{"formula": "YCr2O6", "sg": "P-31m", "case": "Ti substituting for Cr, 1 in 6", "xc": "r²SCAN", "remark": "doubtful", "substitutional energy [eV]": -3.31}
{"formula": "Ag2HgSnS2Te2", "sg": "C2", "case": "Bi substituting for S, 1 in 8", "xc": "LDA", "remark": "doubtful: it includes the strain energy of another functional's geometry", "substitutional energy [eV]": 1.30}